{"compound": "FePt3", "space_group": "P4/mmm", "system": "-0.8% uniaxial strain along [001]", "method": "DFT-PBEsol", "mean transverse normal strain [%]": 0.304}
{"compound": "ZrTa₅C₆", "space_group": "P3̄m1", "system": "+1% uniaxial strain along [11-20]", "method": "DFT-r2SCAN", "mean transverse normal strain [%]": -0.231}
{"compound": "PdHgPb4", "space_group": "I422", "system": "-2% uniaxial strain along [001]", "method": "DFT-r2SCAN", "mean transverse normal strain [%]": 0.853}
{"compound": "stishovite (silica)", "system": "+2.4% uniaxial strain along [110]", "method": "DFT-PBE", "mean transverse normal strain [%]": -0.182}
{"compound": "AgTe₂Se", "space_group": "I4/mmm", "system": "-4.5% uniaxial strain along [001]", "method": "DFT-r2SCAN", "mean transverse normal strain [%]": 1.547}
{"compound": "HfTiNbN₃", "space_group": "P3̄m1", "system": "-1.5% uniaxial strain along [0001]", "method": "DFT-r2SCAN", "mean transverse normal strain [%]": 0.534}
{"compound": "In4Ga3PAs6", "space_group": "R3m", "system": "-1.5% uniaxial strain along [0001]", "method": "DFT-PBE", "mean transverse normal strain [%]": 0.335}
{"compound": "2H-Si₀.₅Ge₀.₅", "system": "-4.5% uniaxial strain along [11-20]", "method": "DFT-PBE", "mean transverse normal strain [%]": 0.772}
{"compound": "In3PSb2", "space_group": "I4/mmm", "system": "-0.8% uniaxial strain along [001]", "method": "DFT-PBE", "mean transverse normal strain [%]": 0.226}
{"compound": "SnSi₅C₆", "space_group": "P3m1", "system": "+1% uniaxial strain along [0001]", "method": "DFT-PBE", "mean transverse normal strain [%]": -0.100}
{"compound": "YGaN2", "space_group": "P-4m2", "system": "+0.75% uniaxial strain along [001]", "method": "DFT-PBE", "mean transverse normal strain [%]": -0.296}
{"compound": "alpha-lithium aluminate", "system": "-1.5% uniaxial strain along [0001]", "method": "DFT-PBE", "mean transverse normal strain [%]": 0.097}